Computed values

1. LiNiH3 (Pm-3m), neutral B interstitial, 40-atom cell, from the pure elements: r²SCAN+rVV10 (remark: doubtful) formation energy 2.87 eV
2. Mo3S7TeZr (P3m1), neutral S vacancy (V_S) (site 6 of 7), 36-atom supercell, referenced to the pure elements: r²SCAN+D3(BJ) formation energy 3.64 eV
3. CoFe14Ni (Cmmm), neutral Fe vacancy (V_Fe) (site 2 of 6), 32-atom supercell, referenced to the pure elements: DFT-PBEsol formation energy 2.18 eV
4. La6O12Sn (R-3), neutral La vacancy (V_La), 38-atom supercell, referenced to the pure elements: DFT-PBEsol formation energy 13.81 eV
5. Be2MgN2 (P-3m1), neutral Mg vacancy (V_Mg), 45-atom supercell, referenced to the pure elements: PBEsol+D3(BJ) (remark: doubtful: it includes the strain energy of another functional's geometry) formation energy 5.70 eV
6. ScBi3S6 (P21/m), neutral Bi-on-Sc antisite, 40-atom cell, from the pure elements: DFT-r2SCAN formation energy 3.96 eV
7. Au2Cu4PdSn5 (P3m1), neutral Sn-on-Cu antisite defect (Sn_Cu) (site 1 of 4), 36-atom supercell, referenced to the pure elements: DFT-r2SCAN (remark: doubtful) formation energy 1.13 eV
8. In3Ga2N5 (Cm), neutral In vacancy (site 3 of 3), 30-atom cell, from the pure elements: DFT (LDA) (remark: doubtful: it includes the strain energy of another functional's geometry) formation energy 6.46 eV
9. Ga2AlBAs4 (R3m), neutral Al vacancy, 72-atom cell, from the pure elements: PBEsol+D3(BJ) (remark: doubtful: it includes the strain energy of another functional's geometry) formation energy 2.73 eV
10. Cd2Pb6SeTe7 (Pm), neutral Cd vacancy (V_Cd) (next to 6 Te), 32-atom supercell, referenced to the pure elements: rev-vdW-DF2 (remark: doubtful: it includes the strain energy of another functional's geometry) formation energy 1.45 eV
11. AlMo6Pt (P-4m2), neutral O interstitial (O_i), 32-atom supercell, referenced to the pure elements: optB88-vdW (remark: doubtful: it includes the strain energy of another functional's geometry) formation energy -0.05 eV
12. TiCo6Si5 (P2/m), neutral Si vacancy (8-fold site), 48-atom cell, from the pure elements: PET-OMat-S (machine-learned potential) formation energy 0.31 eV
13. Cl3CrRb (P-1), neutral Cr vacancy (V_Cr) (4-fold site), 30-atom supercell, referenced to the pure elements: GAM (remark: not the ground state; doubtful: it includes the strain energy of another functional's geometry) formation energy 0.90 eV
14. K2SnSe3 (P-1), neutral Sn interstitial, 36-atom cell, from the pure elements: DFT-HSE06 formation energy 0.98 eV
15. Cl5NbRb2Se (I4mm), neutral Nb vacancy (V_Nb), 36-atom supercell, referenced to the pure elements: vdW-DF-C09 (remark: doubtful: it includes the strain energy of another functional's geometry) formation energy 5.38 eV
16. AsAuLa (P3m1), neutral La vacancy (V_La), 27-atom supercell, referenced to the pure elements: r²SCAN+SOC (remark: doubtful: it includes the strain energy of another functional's geometry) formation energy 3.34 eV